compound & symmetry & theory & result \\
\hline
tetragonal Mn₆FePt & P4/mmm, no. 123 & r²SCAN & average Bader volume per Mn atom 12.7 Å3; average Bader volume per Fe atom 14.6 Å3; average Bader volume per Pt atom 21.3 Å3 \\
orthorhombic CeRu₂Al₁₀ & Cmcm, no. 63 & r²SCAN & average Bader volume per Ce atom 20.5 Å3; average Bader volume per Ru atom 36.1 Å3; average Bader volume per Al atom 11.9 Å3 \\
rhombohedral Fe₂(SeO₄)₃ & R3̄, no. 148 & r2SCAN+U & average Bader volume per Fe atom 7.5 Å3; average Bader volume per Se atom 8.1 Å3; average Bader volume per O atom 16.0 Å3 \\
monoclinic Sr₆Ag₂Au & P2₁/c, no. 14 & r²SCAN & average Bader volume per Sr atom 31.4 Å3; average Bader volume per Ag atom 60.3 Å3; average Bader volume per Au atom 50.8 Å3 \\